Simulation summary

| formula | system | method | remark | result |
|---|---|---|---|---|
| CoSi<sub>2</sub> ALD (thermal, substrate: Si-terminated CoSi<sub>2</sub>(111), pulse 1: Co(acetylacetonate)2, pulse 2: SiH<sub>2</sub>I<sub>2</sub>) | doses: 10 Pa for 2 s then 100 Pa for 10 s, with 5 s purges, acac: acetylacetonate | a mean-field microkinetic model on r2SCAN+rVV10//rev-vdW-DF2 (worse than guessing on published processes) | this model missed its lab check; growth from the precursor alone may be false; the model has no sink for the precursor's carbon, so any that stays limits growth; the precursor may be bound too weakly, as this method favours another spin; saturation is unsure, as dense layers rebuild the surface; no growth of CoSi2, with solid SiO2 favoured; that may be false, as this functional puts deposition too far uphill | net GPC (Co, 100 °C) 0.00 atoms/nm²; net GPC (Si, 100 °C) 0.00 atoms/nm² |
| thermal ALD of CoSi on Co/Si-terminated CoSi(100) using Co(CH<sub>2</sub>CHCH<sub>2</sub>)(CO)<sub>3</sub>, SiH<sub>4</sub> and H<sub>2</sub> in sequence | doses: 10 Pa for 2 s then 100 Pa for 10 s then 100 Pa for 10 s, with 5 s purges | a mean-field microkinetic model on r2SCAN+rVV10//rev-vdW-DF2 (worse than guessing on published processes) | this model missed its lab check; growth from the precursor alone may be false; the model has no sink for the precursor's carbon, so any that stays limits growth; the slab's lower magnetic state isn't used; self-limited growth, off the film's composition | net GPC (Co, 300 °C) 11 atoms/nm²; net GPC (Si, 300 °C) 21 atoms/nm²; net GPC (Co, 400 °C) 7.0 atoms/nm²; net GPC (Si, 400 °C) 14 atoms/nm² |